Simulation summary

| Compound | Symmetry | experiment | Theory | Result |
|---|---|---|---|---|
| 2H-Si | - | Si (Fd-3m): cohesive energy 4.63 eV per atom (0 K); Si (phase not stated): density 2.33 g/cm³ (p+ diffused layer) | r2SCAN | D_calc 2.31 g/cc; signed distance to the hull of all other phases (positive above) 13 meV/atom; cohesion energy 4.65 eV per atom |
| LuHfOsB2 | P4/mbm | - | r2SCAN | D_calc 13.97 g/cc; signed distance to the hull of all other phases (positive above) 91 meV/atom; cohesion energy 6.94 eV per atom; N(EF) 0.15 per eV per atom |
| β-MgMoO4 | C2/m | - | r2SCAN+U | D_calc 3.81 g/cc; signed distance to the hull of all other phases (positive above) -45 meV/atom |
| LiY2Mg2AlB12 | Pnma | - | r2SCAN | D_calc 3.62 g/cc; signed distance to the hull of all other phases (positive above) 11 meV/atom; cohesion energy 5.50 eV per atom; N(EF) 0.11 per eV per atom |
| Ir₃Ge₇ | Im3̄m | - | r2SCAN | D_calc 10.93 g/cc; signed distance to the hull of all other phases (positive above) 10 meV/atom; cohesion energy 5.08 eV per atom; N(EF) 0.07 per eV per atom |
| Ca₂Hf₂N₃ | R3̄m | - | optB86b-vdW | D_calc 7.52 g/cc; signed distance to the hull of all other phases (positive above) 55 meV/atom; N(EF) 0.32 per eV per atom |
| WP | P6₃/mmc | WP (Pnma): density 12.365 g/cm³ (X-ray) | r2SCAN | D_calc 12.35 g/cc; signed distance to the hull of all other phases (positive above) 80 meV/atom; cohesion energy 6.02 eV per atom; N(EF) 0.35 per eV per atom |
| Li₂WSiN₄ | I4̄ | - | r2SCAN | D_calc 5.14 g/cc; signed distance to the hull of all other phases (positive above) 29 meV/atom; cohesion energy 5.32 eV per atom |
| Tl₂In₃Ga₃Te₁₄ | I4̄ | - | r2SCAN | D_calc 6.04 g/cc; signed distance to the hull of all other phases (positive above) 23 meV/atom; cohesion energy 2.70 eV per atom |
| K₂Pd₂Ge | Immm | - | r2SCAN | D_calc 4.83 g/cc; signed distance to the hull of all other phases (positive above) 81 meV/atom; cohesion energy 2.99 eV per atom; N(EF) 0.41 per eV per atom |
| WNiB₂ | C2/m | - | r2SCAN | D_calc 11.95 g/cc; signed distance to the hull of all other phases (positive above) 74 meV/atom; cohesion energy 6.55 eV per atom; N(EF) 0.41 per eV per atom |
| Ca4Pb3Ti3Ta5O24F3 | P1 | - | r2SCAN | D_calc 6.71 g/cc; signed distance to the hull of all other phases (positive above) 38 meV/atom; cohesion energy 6.46 eV per atom |
| AuInO2 | R-3m | - | r2SCAN+rVV10 | D_calc 9.80 g/cc; cohesion energy 4.24 eV per atom |
| SnGeTe₂ | R3m | - | r2SCAN | D_calc 5.66 g/cc; signed distance to the hull of all other phases (positive above) 9 meV/atom; cohesion energy 3.08 eV per atom |
| InHfTaO₆ | P4₂nm | - | r2SCAN | D_calc 8.49 g/cc; signed distance to the hull of all other phases (positive above) 42 meV/atom; cohesion energy 6.73 eV per atom |
| LuYCo₄ | Immm | - | r2SCAN | D_calc 8.10 g/cc; signed distance to the hull of all other phases (positive above) 50 meV/atom; cohesion energy 4.68 eV per atom; N(EF) 0.27 per eV per atom |
| Tl₂CaS₂ | R3̄m | - | rev-vdW-DF2 | D_calc 6.12 g/cc; signed distance to the hull of all other phases (positive above) 10 meV/atom |
| HgGeS | P2₁/m | - | r2SCAN+rVV10 | D_calc 6.97 g/cc; signed distance to the hull of all other phases (positive above) 78 meV/atom; cohesion energy 2.73 eV per atom |
| TiAl₄ | I4/m | - | r2SCAN | D_calc 3.26 g/cc; signed distance to the hull of all other phases (positive above) 120 meV/atom; cohesion energy 4.04 eV per atom; N(EF) 0.65 per eV per atom |
| TlBi | P2₁/m | - | r2SCAN+rVV10 | D_calc 10.92 g/cc; cohesion energy 2.44 eV per atom; N(EF) 0.455 per eV per atom |
| CdBe4Te5 | I-4 | - | r2SCAN+rVV10 | D_calc 5.32 g/cc; signed distance to the hull of all other phases (positive above) 23 meV/atom; cohesion energy 3.38 eV per atom |
| Sc₂VMoC₄ | P6₃/mmc | - | PBEsol | D_calc 5.56 g/cc; signed distance to the hull of all other phases (positive above) 34 meV/atom; N(EF) 0.42 per eV per atom |
| Gd₄Ga₂O₉ | P2₁/c | - | r2SCAN | D_calc 6.98 g/cc; signed distance to the hull of all other phases (positive above) 27 meV/atom; cohesion energy 6.35 eV per atom |
| Ge3As4 | P-43m | - | r2SCAN | D_calc 5.27 g/cc; cohesion energy 3.31 eV per atom |